According to HISS, monoclinic Au<sub>4</sub>GeBi<sub>2</sub> in P2<sub>1</sub>/m, No. 11 has a near-Fermi-level density of states (DOS, window half-width ≈ 0.4 eV) of 0.326 states/eV per atom.